Computed values

interstitially incorporated H close to where an amorphous HfO<sub>2</sub> film meets a single layer of MoS<sub>2</sub>, amorphous HfO<sub>2</sub> layer, 0.2 Å away from interface 1, bonded to 1 oxygen when the charge is +1 and to 1 hafnium when it is -1; HISS (remark: one site in one model; shallow levels aren't counted); thermodynamically stable charge state over the entire 1L-MoS<sub>2</sub> band gap 1 e